Simulation summary

We ran HSE06 on r2SCAN+rVV10 geometries on polar orthorhombic (Pca21) ZrO2 with Y on 6.25% of the cation sites and Ta on 6.25% of the cation sites (stress-free, one Zr28Y2Ta2O64 SQS, most favourable unconstrained ferroelectric reversal path identified in a cell of 32 f.u.) (remark: not checked against measurements) and found that its switching barrier is 30.7 meV per formula unit. We ran LDA on ZrO2 (polar orthorhombic Pca2₁) doped with Sr on 3.12% of the cation sublattice and charge-balanced by vacancies on 1.56% of O sites ((111) film, εxx = εyy = -1%, single SQS cell (Zr31SrO63), lowest unconstrained switching pathway found, 32 f.u. switched) (remark: not checked against measurements) and found that its switching barrier is 30.5 meV per formula unit. We ran r²SCAN on polar orthorhombic (Pca21) ZrO2 with Ni on 3.12% of the cation sites and compensating vacancies on 1.56% of the O sites (stress-free, one quasi-random Zr31NiO63 cell, lowest unconstrained path found for polarization reversal in 32 formula units) (remark: not checked against measurements; its saddle is one of uniform reversal) and found that its switching barrier is 31.9 meV per formula unit. When w-GaN:Sc with Sc at 8.33% of cation sites ((0001)-oriented film at -1% epitaxial strain, biaxial, one Ga44Sc4N48 special quasirandom structure, uniform switching through the hexagonal layered (h-BN-type) phase) is calculated with r²SCAN (remark: not checked against measurements), the switching barrier is 557.5 meV per formula unit and the energy of the reversed state relative to the start, with the dopants left in place is 0.0 meV per formula unit. We ran r²SCAN on w-GaN:Gd with Gd at 16.7% of cation sites ((0001)-oriented film at -2% epitaxial strain, biaxial, one Ga40Gd8N48 special quasirandom structure, uniform switching through the hexagonal layered (h-BN-type) phase) (remark: not checked against measurements) and found that its switching barrier is 508.1 meV per formula unit and its energy of the reversed state relative to the start, with the dopants left in place is 5.9 meV per formula unit. When polar orthorhombic (Pca21) HfO2 with Ba on 3.12% of the cation sites and compensating vacancies on 1.56% of the O sites ((111) film at -3% biaxial strain, one quasi-random Hf31BaO63 cell, uniform polarization reversal with oxygen crossing the cation planes, through Pbcm) is calculated with r²SCAN (remark: not checked against measurements), the switching barrier is 136.0 meV per formula unit, the energy of the reversed state relative to the start, with the dopants left in place is -8.8 meV per formula unit and the spontaneous polarization (half the charge switched along c) is 63.4 μC/cm². We ran HSE06 on r2SCAN+rVV10 geometries on ZrO2 (polar orthorhombic, Pca2_1) co-doped with Gd on 6.25% and Ce on 3.12% of cation sites, with charge-compensating vacancies on 1.56% of the O sublattice (zero stress, one Zr29Gd2CeO63 SQS supercell, coherent switching path through the t-phase) (remark: not checked against measurements) and found that its switching barrier is 29.8 meV per formula unit. We ran GGA-PBEsol on HfO2 (polar orthorhombic Pca2₁) doped with Sm on 12.5% of the cation sublattice and charge-balanced by vacancies on 3.12% of O sites (cell relaxed to zero stress, single Hf28Sm4O62 SQS, all units switched together through Pbcm, oxygen penetrating the cation planes) (remark: not checked against measurements) and found that its switching barrier is 172.8 meV per formula unit, its energy of the reversed state relative to the start, with the dopants left in place is 26.2 meV per formula unit and its spontaneous polarization (half the charge switched along c) is 69.1 μC/cm². When Pca2₁ Hf0.5Zr0.5O2 with 6.25% Si on the cation sites (uniform switching with polar-spacer interchange, (111) film, ε_biax = -2%, one quasirandom Hf15Zr15Si2O64 cell) is calculated with r2SCAN+rVV10 (remark: not checked against measurements; the path passes a structure below both polar states), the switching barrier is 11.7 meV per formula unit. We ran r2SCAN+rVV10 on ZrO2 (polar orthorhombic Pca2₁) doped with Ba on 3.12% of the cation sublattice and charge-balanced by vacancies on 1.56% of O sites ((111) film, εxx = εyy = +3%, single SQS cell (Zr31BaO63), lowest unconstrained switching pathway found, 32 f.u. switched) (remark: not checked against measurements) and found that its switching barrier is 16.3 meV per formula unit. When polar orthorhombic (Pca21) HfO2 with Sn on 6.25% of the cation sites and uncompensated vacancies on 1.56% of the O sites (stress-free, one quasi-random Hf30Sn2O63 cell, uniform polarization reversal with oxygen crossing the cation planes, through Pbcm) is calculated with r2SCAN+rVV10 (remark: not checked against measurements), the switching barrier is 155.4 meV per formula unit, the energy of the reversed state relative to the start, with the dopants left in place is 0.1 meV per formula unit and the spontaneous polarization (half the charge switched along c) is 68.2 μC/cm². When Hf0.5Zr0.5O2 (polar orthorhombic Pca2₁) doped with Bi on 18.8% of the cation sublattice and charge-balanced by vacancies on 4.69% of O sites (cell relaxed to zero stress, single Hf13Zr13Bi6O61 SQS, all units switched together through Pbcm, oxygen penetrating the cation planes) is calculated with r2SCAN+rVV10 (remark: not checked against measurements), the switching barrier is 121.1 meV per formula unit, the energy of the reversed state relative to the start, with the dopants left in place is 12.1 meV per formula unit and the spontaneous polarization (half the charge switched along c) is 60.8 μC/cm². We ran HSE06 on r2SCAN+rVV10 geometries on HfO2 (polar orthorhombic Pca2₁) doped with Y on 12.5% of the cation sublattice and charge-balanced by vacancies on 3.12% of O sites (cell relaxed to zero stress, single Hf28Y4O62 SQS, all units switched together through Pbcm, oxygen penetrating the cation planes) (remark: not checked against measurements) and found that its switching barrier is 204.1 meV per formula unit. We ran HSE06 on r2SCAN+rVV10 geometries on wurtzite GaN with Sc on 25% of the cation sites, with the dopants filling whole columns along c (stress-free, Ga36Sc12N48 cell, lowest unconstrained path found for polarization reversal in 48 formula units) (remark: not checked against measurements) and found that its switching barrier is 89.9 meV per formula unit. When wurtzite GaN with Ca on 25% of the cation sites and Ta on 12.5% of the cation sites (stress-free, one quasi-random Ga30Ca12Ta6N48 cell, lowest unconstrained path found for polarization reversal in 48 formula units) is calculated with GGA-PBEsol (remark: not checked against measurements), the switching barrier is 52.5 meV per formula unit. When polar orthorhombic (Pca21) HfO2 with Sr on 6.25% of the cation sites and compensating vacancies on 3.12% of the O sites (stress-free, one quasi-random Hf30Sr2O62 cell, lowest unconstrained path found for polarization reversal in 32 formula units) is calculated with LDA (remark: not checked against measurements), the switching barrier is 23.1 meV per formula unit. When ZrO2 (polar orthorhombic Pca2₁) doped with Mg on 3.12% of the cation sublattice and charge-balanced by vacancies on 1.56% of O sites ((111) epitaxial film, biaxial strain of +1%, alloy modelled by one Zr31MgO63 SQS, spatially uniform switching by oxygen transit through the metal planes, via Pbcm) is calculated with GGA-PBEsol (remark: not checked against measurements), the switching barrier is 136.0 meV per formula unit, the energy of the reversed state relative to the start, with the dopants left in place is -0.6 meV per formula unit and the spontaneous polarization (half the charge switched along c) is 67.0 μC/cm². When calcium- and hafnium-codoped wurtzite AlN, with 8.33% and 8.33% of cation sites occupied, respectively (stress-free, one Al40Ca4Hf4N48 SQS, most favourable unconstrained ferroelectric reversal path identified in a cell of 48 f.u.) is calculated with r²SCAN (remark: not checked against measurements), the switching barrier is 69.9 meV per formula unit. We ran GGA-PBEsol on polar o-ZrO2 co-doped with cation-site Gd (3.12%) and anion-site F (1.56%) (cell relaxed to zero stress, single Zr31GdO63F SQS, all units switched together through Pbcm, oxygen penetrating the cation planes) (remark: not checked against measurements) and found that its switching barrier is 132.7 meV per formula unit, its energy of the reversed state relative to the start, with the dopants left in place is -0.1 meV per formula unit and its spontaneous polarization (half the charge switched along c) is 65.3 μC/cm². When Hf0.5Zr0.5O2 (polar orthorhombic Pca2₁) doped with La on 6.25% of the cation sublattice and charge-balanced by vacancies on 1.56% of O sites ((111) epitaxial film, biaxial strain of 0%, alloy modelled by one Hf15Zr15La2O63 SQS, spatially uniform switching via a tetragonal structure) is calculated with GGA-PBEsol (remark: not checked against measurements; the tetragonal structure is distorted), the switching barrier is 52.5 meV per formula unit, the energy of the reversed state relative to the start, with the dopants left in place is 39.4 meV per formula unit and the spontaneous polarization (half the charge switched along c) is 47.8 μC/cm². When polar o-HfO2 co-doped with cation-site La (6.25%) and anion-site F (3.12%) (stress-free, one Hf30La2O62F2 SQS, most favourable unconstrained ferroelectric reversal path identified in a cell of 32 f.u.) is calculated with HSE06 on r2SCAN+rVV10 geometries (remark: not checked against measurements), the switching barrier is 61.5 meV per formula unit. We ran r²SCAN on wurtzite GaN with B on 4.17% of the cation sites ((0001) film at +1% biaxial strain, one quasi-random Ga46B2N48 cell, uniform polarization reversal through the layered hexagonal structure) (remark: not checked against measurements) and found that its switching barrier is 488.4 meV per formula unit and its energy of the reversed state relative to the start, with the dopants left in place is 0.0 meV per formula unit. We ran HSE06 on r2SCAN+rVV10 geometries on polar orthorhombic (Pca21) Hf0.5Zr0.5O2 with Ce on 6.25% of the cation sites ((111) film at -2% biaxial strain, one quasi-random Hf15Zr15Ce2O64 cell, lowest unconstrained path found for polarization reversal in 32 formula units) (remark: not checked against measurements) and found that its switching barrier is 18.8 meV per formula unit. We ran HSE06 on r2SCAN+rVV10 geometries on polar orthorhombic (Pca21) Hf0.5Zr0.5O2 with Gd on 12.5% of the cation sites and Nb on 12.5% of the cation sites (stress-free, one SQS (Hf12Zr12Gd4Nb4O64), homogeneous switching, polar layers become spacers and spacers become polar) (remark: not checked against measurements) and found that its switching barrier is 23.3 meV per formula unit.